DFT results

Task: estimate the r2SCAN meta-GGA result for CoNiBeSi in F-43m.
Answer: density 6.61 g/cm³, cohesive energy 4.96 eV/atom and states at Fermi level 0.207 per eV per atom